{"compound": "Pd3Pt2Zn3", "space_group": "Immm", "method": "DFT-r2SCAN", "Drude plasma frequency [eV]": 5.40, "RMS Fermi velocity [×10⁵ m/s]": 6.99, "ρ·λ [×10⁻¹⁶ Ω m²]": 12.6, "minimum plasma frequency [eV]": 4.89, "largest principal plasma frequency [eV]": 6.26, "figure of merit ρλ along the optimal transport axis [×10⁻¹⁶ Ω m²]": 9.74}